First-principles data

DFT-PBEsol run on AlCoMoNi (Pmmm) finished: ν (Hill average) = 0.367, aggregate compressional wave velocity VP = 5.911 km s⁻¹, transverse elastic wave velocity in the polycrystal = 2.712 km s⁻¹, Debye temperature from elastic wave velocities = 393.1 K